Computed values

## Ge2 Pb1 Se4 Sn1 [Pm]
rVV10 results
remark: doubtful: the cell and its end members may not have kept one structure
SnGeSe2–PbGeSe2 mixing energy (P21/m endmembers as reference): 10.59 meV per atom